DFT results

formula  space group  case  theory  remark  result
IGZO  P2/m  vacancy on the O sublattice, ordered cation arrangement, at the O site with 3 In and 1 Zn nearest neighbours, mean distance 2.12 Å, net magnetization 0 μB in charge state +2 and 1 μB in charge state +1, metastable structure in charge state +2  DD-r²SCAN  one charge is never the lowest (negative U); from an extrapolated curve; such barriers missed their lab check, and real ones can be far lower  classical e⁻ capture barrier (CCD curve crossing, q_initial = +2) 0.00 eV; non-radiative electron-capture barrier by Marcus theory, starting from charge state +2 0.00 eV; Marcus barrier for hole capture in charge state +1 1.24 eV
c-silicon  -  substitutional Nb dopant, μ_tot(q = 0) = 1 μB, μ_tot(q = -1) = 2 μB  hybrid DFT (HSE06)  such barriers missed their lab check, and real ones can be far lower  classical e⁻ capture barrier (CCD curve crossing, q_initial = 0) 1.56 eV; non-radiative electron-capture barrier by Marcus theory, starting from charge state 0 1.60 eV
beta-Ga2O3  C2/m  vacancy of O next to a vacancy of O, on the O site with 3 Ga neighbours at a mean 1.87 Å and the O site with 3 Ga neighbours at a mean 1.87 Å, net spin 1 μB at charge +1 and 0 μB at charge 0, in a metastable form at charge +1  hybrid DFT (HSE06)  one charge is never the lowest (negative U); the carrier changes its orbital on the way; the host also self-traps holes; from an extrapolated curve; such barriers missed their lab check, and real ones can be far lower  classical thermal barrier for hole capture from the 1D configuration-coordinate model, starting charge state 0 0.11 eV
monoclinic hafnia  P21/c  W substitutional on Hf, μ_tot(q = +1) = 1 μB, μ_tot(q = 0) = 2 μB  DFT (r2SCAN)  the host also self-traps holes; from an extrapolated curve; such barriers missed their lab check, and real ones can be far lower  classical thermal barrier for hole capture from the 1D configuration-coordinate model, starting charge state 0 1.20 eV
zinc-blende SiGe  F-43m  interstitial B, an ordered alloy, net spin 0 μB at charge +1 and 1 μB at charge 0, in a metastable form at charge 0  DFT (r2SCAN)  one charge is never the lowest (negative U); the carrier changes its orbital on the way; such barriers missed their lab check, and real ones can be far lower  classical thermal barrier for hole capture from the 1D configuration-coordinate model, starting charge state 0 0.33 eV
quartz (silicon dioxide)  P3221  P substitutional on O, spin-polarized, total moment 1 μB at charge state +4 and 0 μB at charge state +3, not the lowest-energy structure but a metastable one at charge state +3  hybrid DFT (HSE06)  it has rearranged away from the named sites; one charge is never the lowest (negative U); a lower electronic state was found; an unsure charge correction; such barriers missed their lab check, and real ones can be far lower  classical thermal barrier for hole capture from the 1D configuration-coordinate model, starting charge state +3 1.01 eV; Marcus barrier for hole capture in charge state +3 0.95 eV
β-Si3N4  P63/m  Sb on Si's site, net spin 1 μB at charge 0 and 0 μB at charge -1, in a metastable form at charge 0  HISS  it has rearranged away from the named sites; one charge is never the lowest (negative U); from an extrapolated curve; such barriers missed their lab check, and real ones can be far lower  classical thermal barrier for hole capture from the 1D configuration-coordinate model, starting charge state -1 0.48 eV
wurtzite aluminum nitride  P63mc  Si substitutional on N, μ_tot(q = 0) = 1 μB, μ_tot(q = -1) = 0 μB  hybrid DFT (HSE06)  from an extrapolated curve; such barriers missed their lab check, and real ones can be far lower  classical thermal barrier for hole capture from the 1D configuration-coordinate model, starting charge state -1 1.95 eV
wurtzite gallium(III) nitride  -  W interstitial defect, spin-polarized, total moment 0 μB at charge state +4 and 1 μB at charge state +3, not the lowest-energy structure but a metastable one at charge state +4  hybrid DFT (HSE06)  such barriers missed their lab check, and real ones can be far lower  classical e⁻ capture barrier (CCD curve crossing, q_initial = +4) 1.51 eV; non-radiative electron-capture barrier by Marcus theory, starting from charge state +4 1.05 eV; classical thermal barrier for hole capture from the 1D configuration-coordinate model, starting charge state +3 0.03 eV; Marcus barrier for hole capture in charge state +3 0.02 eV
baddeleyite (zirconium dioxide)  -  vacancy on the O sublattice, on O bonded to 4 Zr at 2.21 Å on average, magnetization 0 μB per cell at charge 0 and 1 μB per cell at charge -1  DD-r²SCAN  from an extrapolated curve; such barriers missed their lab check, and real ones can be far lower  classical e⁻ capture barrier (CCD curve crossing, q_initial = 0) 0.00 eV; non-radiative electron-capture barrier by Marcus theory, starting from charge state 0 0.00 eV
MgO  Fm-3m  S on O's site, net spin 1 μB at charge +1 and 0 μB at charge 0  hybrid DFT (HSE06)  the carrier changes its orbital on the way; from an extrapolated curve; such barriers missed their lab check, and real ones can be far lower  classical thermal barrier for hole capture from the 1D configuration-coordinate model, starting charge state 0 0.02 eV
4H-SiC  P63mc  interstitial W, net spin 1 μB at charge +1 and 0 μB at charge 0  DFT (r2SCAN)  from an extrapolated curve; such barriers missed their lab check, and real ones can be far lower  classical thermal barrier for hole capture from the 1D configuration-coordinate model, starting charge state 0 0.93 eV